Computed values

Ba3CaW2O6F8 (P1) by DFT-PBEsol (remark: doubtful: the cell and its end members may not have kept one structure) => ΔE_mix vs. Cc Ba₂WO₃F₄ and Cc Ca₂WO₃F₄ 8.733 meV atom⁻¹
orthorhombic Rb₄O₈ICl₃ (No. 44) by DFT-HSE06 => mean I–neighbor distance (2 nearest neighbors) 1.853 Å